First-principles data

transition-state theory on optB88-vdW//r²SCAN+rVV10 (no better than guessing on published processes) run on bare Ru(0001) versus methylated amorphous SiO2 (a model of SiOCH), with 2.8 Si-CH3 and 1.4 OH per nm², initial uptake of RuO4 after the inhibitor butyl(dimethylamino)dimethylsilane (100 Pa; a full layer wherever it stays), precursor at 10 Pa (remark: r2SCAN+rVV10 missed its lab check on sticking probabilities; first steps on ideal surfaces, not a film's selectivity; one patch of a glass that a learned potential made; the limits are for a further step that takes 1 s or no time; the slab may have a lower form; this approach missed its lab check on selectivity; uptake on Ru(0001) may be too high; uptake on SiOCH may be too low) finished: lower limit of log10 of the uptake-rate ratio Ru(0001)/SiOCH at 350 °C = 7.0, upper limit of the common logarithm of the uptake rate on Ru(0001) divided by that on SiOCH, 350 °C = 8.9